The (010) surface of CdGa4Bi4S (space group R3m) (8.9 Å film) was studied in BEEF-vdW, where its valence band maximum below the vacuum level equals 4.56 eV. Within DFT (PBEsol), the (1 0 0) facet of tetragonal Hg₃SeTe₂ (space group I-4m2) (6.8 Å film) is found to have a valence band maximum below the vacuum level of 4.96 eV.